Computed values

## Zr4InAl (P-6m2)
LAK results
electronic density of states near the Fermi level (within about 0.2 eV): 0.935 states/eV per atom

## Au2AgIn (P4/mmm)
hybrid DFT (HSE06) results
electronic density of states near the Fermi level (within about 0.2 eV): 0.233 states/eV per atom
avg. Fermi velocity vF: 14.49 10⁵ m/s

## GaAl3As2Bi2 (P3m1, No. 156), in the GaAl3As2Sb2 lattice
LAK results
electronic density of states near the Fermi level (within about 0.2 eV): 0.028 states/eV per atom

## La2NiSi3 (Pmm2, No. 25), in the Sr2NiSi3 lattice
DFT-PBEsol results
electronic density of states near the Fermi level (within about 0.2 eV): 0.605 states/eV per atom
direction-averaged ωp: 3.089 eV
bulk resistivity × MFP, directional mean: 20.73 10⁻¹⁶ Ω m²

## Mg3TaPd4 (P4/mmm)
BLYP results
electronic density of states near the Fermi level (within about 0.2 eV): 0.428 states/eV per atom

## Ir2Zn3 (P-3m1, No. 164)
vdW-DF-C09 results
remark: doubtful
electronic density of states near the Fermi level (within about 0.2 eV): 0.528 states/eV per atom

## Ni4InGe3 (Im-3m, No. 229), in the Ni4AlGe3 lattice
optB86b-vdW results
electronic density of states near the Fermi level (within about 0.2 eV): 0.442 states/eV per atom
maximum site-projected spin moment: 0.000 Bohr magnetons

## ScHfW4 (F-43m)
hybrid DFT (HSE06) results
electronic density of states near the Fermi level (within about 0.2 eV): 0.582 states/eV per atom

## VZr2TiN4 (Cmmm)
DFT (r2SCAN) results
remark: doubtful
electronic density of states near the Fermi level (within about 0.2 eV): 0.293 states/eV per atom
spin polarization near the Fermi level: -45.09 %
maximum site-projected spin moment: 1.963 Bohr magnetons

## Bi2Te3-type indium(III) telluride (R-3m, No. 166), +3% strain applied along the [11-20] axis
rVV10 results
electronic density of states near the Fermi level (within about 0.2 eV): 0.337 states/eV per atom
energy difference ΔE with respect to the unstrained lattice: 3.876 meV/atom
uniaxial stress σ (positive in tension): 1.250 GPa

## Y2Al (I4/mcm, No. 140), in the Y2Ga lattice
TM results
electronic density of states near the Fermi level (within about 0.2 eV): 1.407 states/eV per atom

## NbSi (Pnma)
DFT (LDA) results
electronic density of states near the Fermi level (within about 0.2 eV): 0.574 states/eV per atom